## methylated a-SiO₂ representing SiOCH, with surface densities of 2.8 nm⁻² for Si-CH₃ and 1.4 nm⁻² for OH, reaction OH* + OctPO3H2 → C8H18O3P* + H2O (OctPO3H2 = octylphosphonic acid), 2.90 nm² cell
optB88-vdW//r2SCAN+rVV10 results
remark: r2SCAN+rVV10 missed its lab check on barriers; one patch of a glass that a learned potential made; the slab may have a lower form
E_TS − E_IS, with the adsorbed state as initial state (IS): 0.84 eV
ΔE‡ relative to the separated reactants: -0.89 eV

## Si(001)-(2×1)-Cl surface, reaction H(g) + Cl* → HCl(g) (abstraction by a radical) at a surface Ge atom next to Si, 2.36 nm² cell
HSE06-D3(BJ)//r2SCAN+rVV10 with a ωB97M-V cluster correction results
remark: r2SCAN+rVV10 missed its lab check on barriers
surface reaction barrier from the adsorbed reactant, E_act: 0.25 eV
ΔE_TS with reactants at infinite separation as reference: 0.26 eV
barrier for the back reaction of the adsorbed products: 1.30 eV
overall kinetic barrier for reaction and desorption (largest cumulative climb between any state and a later one): 0.26 eV

## AlN(0001), with NH2 on three in four of the top Al atoms and NH3 on the rest, reaction N-H* + Mo(NtBu)2(NMe2)2 → N-Mo(NtBu)(NHtBu)(NMe2)2* (Mo(NtBu)2(NMe2)2 = bis(tert-butylimido)bis(dimethylamido)molybdenum), 1.00 nm² cell
rev-vdW-DF2//r2SCAN+rVV10 results
remark: r2SCAN+rVV10 missed its lab check on barriers; a lower path may exist; crowded by its periodic images; the polar slab has an unscreened field; the saddle may be that of another motion
E_TS − E_IS, with the adsorbed state as initial state (IS): 2.05 eV
ΔE‡ relative to the separated reactants: 1.19 eV

## amorphous Si3N4 with 4.3 NH2 and 4.3 NH per nm², carrying the product of N-H* + RuCp2 → N-Ru(C5H5)* + CpH, reaction Ru(C5H5)* + H2 → RuH* + CpH, 1.16 nm² cell
rev-vdW-DF2//r2SCAN+rVV10 results
remark: not checked against measurements; from a constrained structure, not a true saddle; its edge-sharing tetrahedra may be unusually reactive; one patch of a glass that a learned potential made; the reference surface relaxed to a lower form; the slab has a lower form; the surface rearranged as it relaxed
E_TS − E_IS, with the adsorbed state as initial state (IS): 0.75 eV
ΔE‡ relative to the separated reactants: 0.67 eV

## Cu₂O(100) surface bearing 5.6 bridging OH groups per nm², representing the native oxide of copper, reaction butanal → butanal* (bound by its C and its O), 1.43 nm² cell
rev-vdW-DF2//r2SCAN+rVV10 results
remark: r2SCAN+rVV10 missed its lab check on barriers
E_TS − E_IS, with the adsorbed state as initial state (IS): 0.85 eV
ΔE‡ relative to the separated reactants: 0.22 eV

## Al(111) bearing 0.9 terrace H per nm², etch step *AlH2 + *H → AlH3(g) (the Al is an adatom, and takes H from the terrace), 1.10 nm² cell
RPBE//r2SCAN+rVV10 results
remark: not checked against measurements; a higher saddle may lie on the way; the saddle may be that of another motion
activation energy: -0.02 eV
E_TS − E_products(ads): 0.53 eV
overall barrier height with desorption, max(E_j − E_i) for state j after state i: 0.93 eV

## disordered RuO2 layer on Ru(0001), with 3.8 OH per nm² (a model of ruthenium's native oxide), reaction pyridine → C5H4N* + H* (by C-H scission), 1.57 nm² cell
RPBE//r2SCAN+rVV10 results
remark: r2SCAN+rVV10 missed its lab check on barriers; includes a rearrangement of the surface; its electronic state is in doubt; one patch of a glass that a learned potential made
E_TS − E_IS, with the adsorbed state as initial state (IS): 1.94 eV

## clean Si(001)-2×1, reaction AsH3(g) → AsH2* + H* (dissociative adsorption; AsH2 goes to the Si atom and H to the Sb atom) at the two atoms of one dimer (bare Si and bare Sb), 2.36 nm² cell
RPBE//r2SCAN+rVV10 results
remark: r2SCAN+rVV10 missed its lab check on barriers; a barrierless path may exist; a lower path may exist; the adsorbed state is at another site
surface reaction barrier from the adsorbed reactant, E_act: 1.11 eV

## (2×1)-reconstructed Si(100) carrying one H on every dimer atom, etch step (*O)2(*SiH)SiH + H2O2(g) → (*O)2SiH(OH) + *SiH(OH) (H2O2 breaking the Si-Si dimer bond; O inserted in two of its back bonds), 1.18 nm² cell
RPBE//r2SCAN+rVV10 results
remark: r2SCAN+rVV10 missed its lab check on barriers; a lower path may exist; its electronic state is in doubt
forward activation barrier starting from the adsorbed reactant: 0.90 eV
saddle-point energy relative to the separated reactants: 1.05 eV
E_a,rev: 6.11 eV
maximum energy climb along the reaction path, from any state to a later one: 1.05 eV

## clean Si(001)-2×1, reaction C (second layer) + Si (top layer) → C (top layer) + Si (second layer) (direct exchange between the top two layers; the two bonded atoms swap places directly, with no adatom or vacancy to help), 2.36 nm² cell
r2SCAN+rVV10 results
remark: not checked against measurements; a bare dimer is flat rather than buckled in some state; a structure isn't fully relaxed; its electronic state is in doubt
E_a (relative to an intermediate): 1.84 eV
E_a,rev (from an intermediate): 2.33 eV
overall barrier height, largest energy difference between any state and a later, higher one: 1.84 eV

## hydroxylated α-Al2O3(0001), with 15.3 bridging OH per nm², reaction O-AlMe2* + O3 → O-AlMe(OOOMe)* (oxidant's insertion; following O-H* + AlMe3 → O-AlMe2* + CH4; the grafted Al is bonded to one O and one OH of the surface), 1.37 nm² cell
rev-vdW-DF2//r2SCAN+rVV10 results
remark: not checked against measurements; a barrierless path may exist; a lower path may exist; a spin crossing wasn't calculated; its electronic state is in doubt; one determinant describes ozone poorly; the surface has already gained unpaired spins
surface reaction barrier from the adsorbed reactant, E_act: 0.12 eV
overall barrier height, largest energy difference between any state and a later, higher one: 0.19 eV

## bare (110) face of molybdenum, reaction Ru(chd)(CO)3 → Ru(CO)3* + chd* (Ru(chd)(CO)3 = tricarbonyl(1,3-cyclohexadiene)ruthenium), 1.12 nm² cell
optB88-vdW//r2SCAN+rVV10 results
remark: r2SCAN+rVV10 missed its lab check on barriers; from a constrained structure, not a true saddle
E_TS − E_IS, with the adsorbed state as initial state (IS): 0.95 eV
ΔE‡ relative to the separated reactants: -3.90 eV

## amorphous WO3 with 4.1 OH per nm² (a model of tungsten's native oxide), reaction HfCp(NMe2)3 → Hf(C5H5)(NMe2)2* + NMe2* (HfCp(NMe2)3 = (cyclopentadienyl)tris(dimethylamido)hafnium), 1.46 nm² cell
HSE06-D3(BJ)//r2SCAN+rVV10 results
remark: r2SCAN+rVV10 missed its lab check on barriers; one patch of a glass that a learned potential made
E_TS − E_IS, with the adsorbed state as initial state (IS): 0.07 eV
ΔE‡ relative to the separated reactants: -1.48 eV

## hydroxylated monoclinic ZrO2(-111), with 4.5 bridging OH per nm², reaction C3H9OSi* + H2O → C3H10OSi + OH* at a full inhibitor layer of (dimethylamino)trimethylsilane (bound by SiMe3(NMe2) + H* → SiC3H9* + C2H7N; 3.0 per nm²), 1.33 nm² cell
r2SCAN+rVV10 results
remark: this method missed its lab check on layers' densities and losses; a higher saddle may lie on the way
E_TS − E_IS, with the adsorbed state as initial state (IS): 0.90 eV
ΔE‡ relative to the separated reactants: 0.01 eV

## hydrogenated amorphous silicon carbonitride (SiCN:H) with 39% H (modelled as Si36N22C28H54), reaction Si-CH3 + NH3 → Si-NH2 + CH4 of one molecule with one Si-CH3 bond, at one 1.87 Å bond picked as typical, with the attacked Si bonded to 2 N and 2 C, and the leaving C to 3 H and 1 Si at angles of 107°, 111° and 115° to the bond
PBE0-D3(BJ) on r2SCAN+rVV10 geometries results
remark: barely checked against measurements; the glass is a bond-switching model; other bonds change too; probably about 0.2 eV too low, to judge by coupled cluster on molecules; includes the molecule's move from another atom, where it may react more easily
activation energy relative to the molecule's lowest-energy state next to the bond: 1.48 eV

## Ge(100)-2×1:H, with a single H on every dimer atom, reaction Ge-H* + BuSH → Ge-SBu* + H2 (BuSH = butanethiol), 1.28 nm² cell
HSE06-D3(BJ)//r2SCAN+rVV10 results
remark: r2SCAN+rVV10 missed its lab check on barriers
E_TS − E_IS, with the adsorbed state as initial state (IS): 1.80 eV
ΔE‡ relative to the separated reactants: 1.28 eV

## bare W(110), reaction SiH3(NSi2H6) → SiH2(NSi2H6)* + H*, 1.13 nm² cell
r2SCAN+rVV10 results
remark: this method missed its lab check on barriers
E_TS − E_IS, with the adsorbed state as initial state (IS): 0.00 eV
ΔE‡ relative to the separated reactants: -6.92 eV

## hydroxylated (0001) slab of hexagonal La₂O₃ bearing 10.0 OH per square nanometer of surface, reaction O-H* + MoO2Cl2 → O-MoO2Cl* + HCl (first ligand exchange), 1.20 nm² cell
rev-vdW-DF2//r2SCAN+rVV10 results
remark: r2SCAN+rVV10 missed its lab check on barriers; a higher saddle may lie on the way; a lower path may exist; the saddle covers only a later part of the step; the saddle may be that of another motion
E_a from the start of the path: 1.31 eV
ΔE_TS with reactants at infinite separation as reference: -1.51 eV
E_a,rev (from an intermediate): 0.01 eV
overall kinetic barrier for reaction and desorption (largest cumulative climb between any state and a later one): 1.57 eV

## clean TiO₂-terminated (001) surface of tetragonal SrTiO₃, etch step CF4(g) → CF2 (on 1 O) + 2 F (each on 1 Ti) (CF4 breaking its C-F bond), 1.21 nm² cell
rev-vdW-DF2//r2SCAN+rVV10 results
remark: not checked against measurements
forward activation barrier starting from the adsorbed reactant: 1.96 eV
saddle-point energy relative to the separated reactants: 1.74 eV
E_a,rev: 3.68 eV
maximum energy climb along the reaction path, from any state to a later one: 1.96 eV

## amorphous SiBCN (hydrogen content 8 at.%, cell composition Si₂₈B₂₄N₅₄C₈H₁₀), reaction Si-C + H2O → Si-OH + H-C of one molecule with one Si-C bond, at the bond with the lowest transition state found
PBE0-D3(BJ) on r2SCAN+rVV10 geometries results
remark: barely checked against measurements; the glass is a bond-switching model; this glass's gap and easiest reactions may be those of defects; probably about 0.2 eV too low, to judge by coupled cluster on molecules; the molecule may have easier ways to react; a higher saddle may lie on the way
activation energy relative to the molecule's lowest-energy state next to the bond: 0.26 eV

## clean (110) surface of GaAs, reaction SiH4(g) → SiH3* + H* (dissociative adsorption; SiH3 goes to the As atom and H to the Ga atom) at two top atoms that surface each other across a trough (bare Ga and bare As), 1.35 nm² cell
r2SCAN+rVV10 results
remark: this method missed its lab check on barriers
surface reaction barrier from the adsorbed reactant, E_act: 0.55 eV
ΔE_TS with reactants at infinite separation as reference: 0.20 eV
reverse reaction barrier: 0.48 eV
overall barrier height, largest energy difference between any state and a later, higher one: 0.55 eV

## Ag(111) surface, no adsorbates or surface termination groups, reaction SiMe3(NMe2) → SiMe3* + NMe2* (dissociative adsorption), 1.15 nm² cell
rev-vdW-DF2//r2SCAN+rVV10 results
remark: r2SCAN+rVV10 missed its lab check on barriers
surface reaction barrier from the adsorbed reactant, E_act: 2.26 eV
ΔE_TS with reactants at infinite separation as reference: 1.63 eV
reverse reaction barrier: 0.78 eV
overall barrier height, largest energy difference between any state and a later, higher one: 2.26 eV

## TiN(111), with a full layer of NH in the places of the next N, reaction N-H* + InMe3 → N-InMe2* + CH4 (first ligand exchange), 0.93 nm² cell
RPBE//r2SCAN+rVV10 results
remark: r2SCAN+rVV10 missed its lab check on barriers
surface reaction barrier from the adsorbed reactant, E_act: 1.02 eV
ΔE_TS with reactants at infinite separation as reference: 1.55 eV
barrier for the back reaction of the adsorbed products: 1.84 eV
overall kinetic barrier for reaction and desorption (largest cumulative climb between any state and a later one): 1.55 eV

## hydroxylated monoclinic HfO₂(001) surface with a bridging OH density of 7.6 nm⁻², reaction O-Hf(C5H5)(NMe2)2* + H2O → O-Hf(C5H5)(NMe2)(OH)* + HNMe2 (co-reactant's ligand exchange; following O-H* + HfCp(NMe2)3 → O-Hf(C5H5)(NMe2)2* + HNMe2; the grafted Hf is bonded to two O and one OH of the surface), 1.06 nm² cell
r2SCAN+rVV10 results
remark: this method missed its lab check on barriers; a higher saddle may lie on the way; the barrier may be largely the molecule's release from another site
surface reaction barrier from the adsorbed reactant, E_act: 0.85 eV
ΔE_TS with reactants at infinite separation as reference: -0.13 eV
barrier for the back reaction of the adsorbed products: 1.21 eV
overall kinetic barrier for reaction and desorption (largest cumulative climb between any state and a later one): 0.86 eV

## clean (110) surface of GaSb, reaction Mg (adatom) + Ga (top layer) → Mg (top layer) + Ga (adatom) (an adatom's exchange into the top layer), 1.58 nm² cell
HSE06-D3(BJ)//r2SCAN+rVV10 results
remark: not checked against measurements
activation energy: 0.73 eV
reverse reaction barrier: 0.59 eV
overall barrier height, largest energy difference between any state and a later, higher one: 0.78 eV

## bare anatase TiO2(101), reaction HfCl4 → HfCl3* + Cl* (dissociative adsorption), 1.16 nm² cell
HSE06-D3(BJ)//r2SCAN+rVV10 results
remark: r2SCAN+rVV10 missed its lab check on barriers; a higher saddle may lie on the way
surface reaction barrier from the adsorbed reactant, E_act: 1.03 eV
ΔE_TS with reactants at infinite separation as reference: -1.87 eV
reverse reaction barrier: 0.26 eV

## 2×1 reconstruction of the clean Ge(001) surface, reaction Si2H6(g) → Si2H5* + H* (dissociative adsorption; Si2H5 goes to the Sn atom and H to the Ge atom) at neighbouring atoms of two dimers in one row (bare Ge and bare Sn), 2.56 nm² cell
rev-vdW-DF2//r2SCAN+rVV10 results
remark: r2SCAN+rVV10 missed its lab check on barriers
surface reaction barrier from the adsorbed reactant, E_act: 0.73 eV
ΔE_TS with reactants at infinite separation as reference: 0.30 eV
reverse reaction barrier: 1.06 eV
overall barrier height, largest energy difference between any state and a later, higher one: 0.73 eV

## a-InGaZnO₄ with a surface OH coverage of 6.9 per nm², reaction Mo(CO)6 → Mo(CO)5* + CO, 1.16 nm² cell
rev-vdW-DF2//r2SCAN+rVV10 results
remark: r2SCAN+rVV10 missed its lab check on barriers; one patch of a glass that a learned potential made; the slab has a lower form
E_TS − E_IS, with the adsorbed state as initial state (IS): 1.18 eV
ΔE‡ relative to the separated reactants: 0.56 eV